rev-vdW-DF2 gives the reaction SiHF2* → SiF2* + H* on Si-terminated C54-TiSi2(111) (remark: not checked against measurements) a ΔE_rxn (species adsorbed separately) of -0.12 eV.

r²SCAN+rVV10 predicts that AlMe3 adsorbed on β-Si3N4(0001) with 6.0 Si-H and 6.0 NH per nm² (not dissociated, surface concentration 0.67E14 cm-2) (remark: not checked against measurements; counts from the monomer, though the vapour can be largely dimers) has an adsorbate binding energy Eb (more negative = stronger binding) of -0.99 eV.

PBEsol ΔSCF on r²SCAN geometries predicts that a complex of a C-on-Si antisite defect and an O interstitial defect (C_Si–O_i) in 4H-SiC (space group P6_3mc) (4H polytype, charge 0, on the Si site with 4 C at 1.88 to 1.89 Å and the C site with 4 Si at 1.88 to 1.90 Å, atom: Si with 1 O at 1.61 Å and 3 C at 1.84 to 1.85 Å, 1.6 Å from the defect) (remark: such values missed their lab check; the frozen core may make Si's shifts 10 to 20% too large) has a silicon 2p core-electron binding energy minus its value at the same site in the defect-free lattice of 0.22 eV and a Si 2p core-level shift with respect to the site-averaged pristine bulk value of 0.24 eV.

ωB97M-V//ωB97X-D3(BJ) predicts that the gas-phase ion-pair formation e⁻ + Si(iPr)4 → Si(iPr)3⁺ + iPr⁻ + e⁻ (remark: not checked against measurements) has a thermodynamic threshold energy at 0 K of 9.59 eV.